{"compound": "Ru2HfSi2", "space_group": "I4/mmm", "method": "HSE06", "remark": "doubtful: it includes the strain energy of another functional's geometry", "formation energy per atom [eV per atom]": -0.92}
{"compound": "GaRhSr2N", "space_group": "P4/mmm", "method": "r2SCAN", "formation energy per atom [eV per atom]": -0.52}
{"compound": "Li3Fr2I4Br", "space_group": "C2/m", "method": "SOGGA", "formation energy per atom [eV per atom]": -1.50}
{"compound": "Zn4CdMg3Se8", "space_group": "P3m1", "method": "SCAN+rVV10", "remark": "doubtful: it includes the strain energy of another functional's geometry", "formation energy per atom [eV per atom]": -0.98}
{"compound": "InAgZr2", "space_group": "P4/mmm", "method": "OFR2", "formation energy per atom [eV per atom]": -0.23}
{"compound": "PtScY", "space_group": "P4/nmm", "method": "AM05", "formation energy per atom [eV per atom]": -0.84}
{"compound": "Zn2SSe", "space_group": "P63mc", "method": "PET-OMAD-S (machine-learned potential)", "formation energy per atom [eV per atom]": -0.74}
{"compound": "Ru3Ta", "space_group": "P6_3/mmc", "method": "r2SCAN+rVV10", "formation energy per atom [eV per atom]": -0.19}
{"compound": "BiSO", "space_group": "I4/mmm", "method": "BEEF-vdW", "formation energy per atom [eV per atom]": -0.87}
{"compound": "GaCo2Nb2Sb", "space_group": "I-42d", "method": "PET-OMat-S (machine-learned potential)", "formation energy per atom [eV per atom]": -0.37}
{"compound": "Fe3InSn2", "space_group": "P6/mmm", "method": "MACE-MPA-0 (machine-learned potential)", "remark": "not the ground state", "formation energy per atom [eV per atom]": 0.04}
{"compound": "ordered Sn0.6Ge0.1Si0.3", "space_group": "R3m", "method": "PET-OMAD-S (machine-learned potential)", "formation energy per atom [eV per atom]": 0.13}